First-principles data

- ordered In0.5Ga0.5P (P3m1, trigonal), under 1.5 GPa pressure: r2SCAN lattice parameter a 3.973 angstrom, c 6.584 angstrom, mass per unit volume 4.547 g/cc, mean nearest-neighbour (NN) spacing 2.398 angstrom, d_min(Ga–first shell) 2.348 angstrom, longest center-to-vertex distance in the Ga coordination polyhedron 2.409 angstrom
- MgTaIr2 (P4/mmm, tetragonal): r2SCAN lattice parameter a 3.003 angstrom, c 6.921 angstrom, mass per unit volume 15.69 g/cc, mean nearest-neighbour (NN) spacing 2.727 angstrom
- Ti8NbVCo2 (I4/mmm), +1% biaxial strain in the (001) plane: PBEsol lattice parameter a 4.353 angstrom, c 18.99 angstrom, mass per unit volume 5.951 g/cc, mean nearest-neighbour (NN) spacing 2.639 angstrom, d_min(Co–first shell) 2.580 angstrom, longest center-to-vertex distance in the Co coordination polyhedron 2.602 angstrom
- Ta6O (C2/m), at 20 GPa: r2SCAN lattice parameter a 4.762 angstrom, b-axis length 9.383 angstrom, c 4.757 angstrom, mass per unit volume 17.31 g/cc, mean nearest-neighbour (NN) spacing 2.124 angstrom, d_min(O–first shell) 2.021 angstrom
- Ga2AlB2As5 (R3m): r2SCAN lattice parameter a 3.765 angstrom, c 46.64 angstrom, mass per unit volume 4.896 g/cc, mean nearest-neighbour (NN) spacing 2.238 angstrom
- Ca6SeTe3S2 (C2): PBEsol lattice parameter a 7.376 angstrom, b-axis length 12.78 angstrom, c 7.369 angstrom, mass per unit volume 3.902 g/cc, mean nearest-neighbour (NN) spacing 2.910 angstrom, lattice parameter β (conventional cell) 110.1 degrees
- In3SbSe2 (I4/mmm, tetragonal), +1.6% [110] uniaxial strain: PBEsol lattice parameter a 4.207 angstrom, c 17.42 angstrom, mass per unit volume 6.727 g/cc, mean nearest-neighbour (NN) spacing 2.829 angstrom, d_min(In–first shell) 2.772 angstrom, longest center-to-vertex distance in the In coordination polyhedron 3.005 angstrom
- GaAl5SbAs5 (P3m1), -1.5% biaxial strain in the (0001) plane: HSE06 lattice parameter a 4.003 angstrom, c 20.23 angstrom, mass per unit volume 4.147 g/cc, mean nearest-neighbour (NN) spacing 2.464 angstrom, d_min(Ga–first shell) 2.459 angstrom, longest center-to-vertex distance in the Ga coordination polyhedron 2.467 angstrom